Simulation summary

Within DFT-PBEsol, rhombohedral Ca1 Li4 Mg1 Si2 (R3m, no. 160) (+2% biaxial strain parallel to (0001)) is found to have a perpendicular strain ε$_{⊥}$ along the (0001) normal of -6.743 %. Within DFT-PBEsol, rhombohedral Li2 Nb1 O6 Ta1 (R3, no. 146) (-1.5% biaxial strain parallel to (0001)) is found to have a perpendicular strain ε$_{⊥}$ along the (0001) normal of 0.550 %. Within DFT-PBE, alpha-Al$_{2}$O$_{3}$ (-3.6% biaxial strain parallel to (0001)) is found to have a perpendicular strain ε$_{⊥}$ along the (0001) normal of 1.772 %. hexagonal Rh1 Ru9 (P$\bar{6}$m2, no. 187) (-2% biaxial strain parallel to (0001)) was studied in DFT (r2SCAN), where its perpendicular strain ε$_{⊥}$ along the (0001) normal equals 1.120 %. hexagonal LiO (P63/mmc) (+0.75% biaxial strain in the (0001) plane) was studied in DFT-PBEsol, where its perpendicular strain ε$_{⊥}$ along the (0001) normal equals -0.120 %. hexagonal Ge1 Pt6 Si2 (P$\bar{6}$, no. 174) (+1.5% biaxial strain parallel to (0001)) was studied in DFT (r2SCAN), where its perpendicular strain ε$_{⊥}$ along the (0001) normal equals -2.327 %. Within DFT-PBEsol, rhombohedral Co6 Cu1 (R$\bar{3}$m, no. 166) (-1% biaxial strain parallel to (0001)) is found to have a perpendicular strain ε$_{⊥}$ along the (0001) normal of 0.546 %. Within DFT-PBEsol, hexagonal Fe1 La1 Ni4 (P$\bar{6}$m2, no. 187) (+1.5% biaxial strain parallel to (0001)) is found to have a perpendicular strain ε$_{⊥}$ along the (0001) normal of -1.118 %. H$_{4}$NF phase I (-1% biaxial strain parallel to (0001)) was studied in DFT (LDA), where its perpendicular strain ε$_{⊥}$ along the (0001) normal equals 1.341 %. Within DFT-PBE, alpha-Si$_{3}$N$_{4}$ (P31c, no. 159) (-0.5% biaxial strain parallel to (0001)) is found to have a perpendicular strain ε$_{⊥}$ along the (0001) normal of 0.276 %. rhombohedral Al1 Li1 O6 Sn2 (R3, no. 146) (+2.4% biaxial strain parallel to (0001)) was studied in DFT-PBEsol, where its perpendicular strain ε$_{⊥}$ along the (0001) normal equals -1.459 %. RuNi2AgAl4 (R-3m) (+1.2% biaxial strain in the (0001) plane) was studied in DFT-PBE, where its perpendicular strain ε$_{⊥}$ along the (0001) normal equals -0.912 %. trigonal ordered Mg$_{0.5}$Zn$_{0.5}$Te (P3m1, no. 156) (+1% biaxial strain parallel to (0001)) was studied in DFT-PBE, where its perpendicular strain ε$_{⊥}$ along the (0001) normal equals -0.634 %. Within DFT-PBEsol, hexagonal ordered Ta$_{0.2}$Nb$_{0.8}$N (P$\bar{6}$m2, no. 187) (+0.5% biaxial strain parallel to (0001)) is found to have a perpendicular strain ε$_{⊥}$ along the (0001) normal of -0.182 %. Within DFT-PBEsol, trigonal C1 N2 Nb3 (P$\bar{3}$m1, no. 164) (-1.2% biaxial strain parallel to (0001)) is found to have a perpendicular strain ε$_{⊥}$ along the (0001) normal of 1.316 %. CuPt-ordered InP$_{0.5}$As$_{0.5}$ (R3m, no. 160) (-2% biaxial strain parallel to (0001)) was studied in DFT-PBEsol, where its perpendicular strain ε$_{⊥}$ along the (0001) normal equals 1.256 %. wurtzite BP (-0.5% biaxial strain parallel to (0001)) was studied in DFT (r2SCAN), where its perpendicular strain ε$_{⊥}$ along the (0001) normal equals 0.042 %. Within DFT-PBEsol, trigonal Al2 Cu1 (P$\bar{3}$m1, no. 164) (+1% biaxial strain parallel to (0001)) is found to have a perpendicular strain ε$_{⊥}$ along the (0001) normal of -0.514 %. Within DFT-PBEsol, trigonal As1 Ga3 Sb2 (P3m1, no. 156) (-1.5% biaxial strain parallel to (0001)) is found to have a perpendicular strain ε$_{⊥}$ along the (0001) normal of 0.781 %. rhombohedral C2 Hf5 N3 (R$\bar{3}$m, no. 166) (-3% biaxial strain parallel to (0001)) was studied in DFT-PBE, where its perpendicular strain ε$_{⊥}$ along the (0001) normal equals 1.974 %. Within DFT-PBEsol, hexagonal Cr1 Mo2 N6 Ti3 (P$\bar{6}$, no. 174) (-1.5% biaxial strain parallel to (0001)) is found to have a perpendicular strain ε$_{⊥}$ along the (0001) normal of 0.778 %. Mg7Ti (P-6m2) (+1.5% biaxial strain in the (0001) plane) was studied in DFT-PBE, where its perpendicular strain ε$_{⊥}$ along the (0001) normal equals -0.578 %. rhombohedral ordered AlP$_{0.5}$Sb$_{0.5}$ (R3m, no. 160) (+2% biaxial strain parallel to (0001)) was studied in DFT-PBEsol, where its perpendicular strain ε$_{⊥}$ along the (0001) normal equals -1.057 %. Within rev-vdW-DF2, InGa3N3Sb (P3m1) (-2% biaxial strain in the (0001) plane) is found to have a perpendicular strain ε$_{⊥}$ along the (0001) normal of 0.780 %. Within DFT-PBE, rhombohedral Cr3 Fe1 Si4 (R3, no. 146) (+2.4% biaxial strain parallel to (0001)) is found to have a perpendicular strain ε$_{⊥}$ along the (0001) normal of -1.572 %. trigonal As1 In2 N1 (P3m1, no. 156) (+0.75% biaxial strain parallel to (0001)) was studied in DFT-PBE, where its perpendicular strain ε$_{⊥}$ along the (0001) normal equals -0.528 %. rhombohedral Al1 Ni1 O6 Y2 (R$\bar{3}$, no. 148) (-2% biaxial strain parallel to (0001)) was studied in DFT-PBEsol, where its perpendicular strain ε$_{⊥}$ along the (0001) normal equals 1.654 %. trigonal ordered Mg$_{0.25}$Zn$_{0.75}$O (P3m1, no. 156) (-2.4% biaxial strain parallel to (0001)) was studied in DFT-PBE, where its perpendicular strain ε$_{⊥}$ along the (0001) normal equals 2.216 %. Within DFT-PBE, rhombohedral Al2 Ga1 In1 O6 (R3, no. 146) (+1% biaxial strain parallel to (0001)) is found to have a perpendicular strain ε$_{⊥}$ along the (0001) normal of -0.646 %. Within DFT-PBEsol, rhombohedral Ge1 Mg1 N2 (R$\bar{3}$m, no. 166) (+1% biaxial strain parallel to (0001)) is found to have a perpendicular strain ε$_{⊥}$ along the (0001) normal of -0.247 %. trigonal Al10 Mo1 Ni1 (P312, no. 149) (-1.5% biaxial strain parallel to (0001)) was studied in DFT-PBE, where its perpendicular strain ε$_{⊥}$ along the (0001) normal equals 1.525 %. α-Ti$_{3}$C$_{2}$Si (+2.4% biaxial strain parallel to (0001)) was studied in DFT-PBEsol, where its perpendicular strain ε$_{⊥}$ along the (0001) normal equals -1.371 %.